| formula | space group | case | theory | density of states N(E) averaged over approximately EF ± 0.2 eV [states/eV per atom] |
|---|---|---|---|---|
| RaN2 | C2/c | -1.5% biaxial strain in the (010) plane | HSE06 hybrid DFT | 0.306 |